{"compound": "VKO2", "space_group": "I-42d", "method": "r2SCAN+rVV10", "largest atomic moment [μB]": 1.45, "magnetisation [T]": 0.38, "size of the spin polarisation at Fermi level [%]": 100, "lead of parallel spins over the best other order [meV per magnetic atom]": 16}
{"compound": "NbAu2Se2", "space_group": "Pm", "system": "NM calculation", "method": "r²SCAN", "density [g/cm³]": 10.29, "cohesive energy [eV/atom]": 4.13, "states at Fermi level [per eV per atom]": 0.42}
{"compound": "Cs3(B12H12)Br", "space_group": "R-3m", "method": "the RPA on formation and cohesion (on PBE's orbitals)", "cohesive energy by the RPA [eV per atom]": 4.01, "formation energy by the RPA [eV per atom]": -0.53}
{"compound": "Os3CoLaB4", "space_group": "P-1", "method": "r²SCAN", "density [g/cm³]": 12.09, "energy above competing phases [meV/atom]": 3, "cohesive energy [eV/atom]": 6.84, "states at Fermi level [per eV per atom]": 0.14}
{"compound": "CrNa3O4", "space_group": "I-42m", "method": "r2SCAN+rVV10", "remark": "the magnetic order is undecided", "net moment [μB per atom]": 0.12}
{"compound": "NaCoMoO5H", "space_group": "Cc", "method": "r2SCAN+U", "largest altermagnetic splitting [eV]": 0.31, "mean altermagnetic splitting [eV]": 0.039, "lead of the best altermagnetic order over the best other [meV per magnetic atom]": 0.0}
{"compound": "Li7Sn", "space_group": "R-3m", "method": "PBE", "volume [Å³ per atom]": 18.7}
{"compound": "NbNaO2", "space_group": "P63/mmc", "method": "r²SCAN", "net moment [μB per atom]": 0.00}
{"compound": "Cu3AsSe4", "space_group": "I-42m", "method": "HSE06", "theoretical band gap [eV]": 0.42, "experiment": "band gap = 0.88 eV (298 K)"}
{"compound": "NiMn3", "space_group": "Fm-3m", "method": "r²SCAN", "density [g/cm³]": 6.99, "energy above competing phases [meV/atom]": 28, "cohesive energy [eV/atom]": 3.70, "states at Fermi level [per eV per atom]": 0.69}
{"compound": "Al2Au2Tb", "space_group": "P4/nmm", "method": "r²SCAN", "density [g/cm³]": 10.37, "energy above competing phases [meV/atom]": -41, "states at Fermi level [per eV per atom]": 0.43}
{"compound": "CuKTe", "space_group": "P63/mmc", "method": "r²SCAN", "density [g/cm³]": 4.45, "energy above competing phases [meV/atom]": -4, "cohesive energy [eV/atom]": 3.04}
{"compound": "Bi2SrO6", "space_group": "P-31m", "method": "r2SCAN+U", "density [g/cm³]": 6.92, "energy above competing phases [meV/atom]": 11}
{"compound": "NdPt3Si2", "space_group": "Imma", "method": "r²SCAN", "remark": "4f levels left out", "theoretical band gap [eV]": 0.00}
{"compound": "AlSrLiF6", "space_group": "P-31c", "method": "HSE06", "theoretical least direct gap [eV]": 9.72, "density [g/cm³]": 3.38, "energy above competing phases [meV/atom]": -18, "experiment": "optical gap = 10.4 eV (optical absorption edge), density = 3.45 g/cm³ (trigonal, 300 K)"}
{"compound": "CuB3Se5", "space_group": "P1", "method": "r²SCAN", "volume [Å³ per atom]": 17.1}
{"compound": "Cr2LiF6", "space_group": "P-31c", "method": "PBE", "volume [Å³ per atom]": 11.3}
{"compound": "Pd2As", "space_group": "Cmc21", "method": "r²SCAN", "net moment [μB per atom]": 0.00}
{"compound": "Ni2NaAs2", "space_group": "I4/mmm", "method": "r2SCAN+rVV10", "volume [Å³ per atom]": 15.8}
{"compound": "Pb3O4", "space_group": "Pbam", "method": "r2SCAN+rVV10", "bulk modulus [GPa]": 54}
{"compound": "SnLi2Cl6", "space_group": "P-31c", "method": "r²SCAN", "Bader charge of Cl [e]": -0.67}
{"compound": "WNiN2", "space_group": "Cmcm", "method": "PBE", "energy of formation [eV per atom]": -0.10}
{"compound": "La4SbTe7", "space_group": "P-4m2", "method": "r²SCAN", "net moment [μB per atom]": 0.00}
{"compound": "ScKTe4", "space_group": "P4/nbm", "method": "r²SCAN", "energy of formation [eV per atom]": -0.96}